Simulation summary

formula	case	method	remark	nuclear quadrupole interaction constant C_Q(¹¹⁵In) [MHz]
amorphous In2O3	In atom (bonded to 5 O; 3.22 Å from the defect) at interstitial H (charge -1; as H on metal; nearest metals In at 1.7 Å, In at 3.1 Å, In at 3.1 Å, In at 3.2 Å and In at 3.5 Å)	LAK on r2SCAN geometries	such values missed their lab check, which had only other elements; a learned potential made the glass; usually not the lowest form at this charge; includes a lasting rearrangement of the glass	359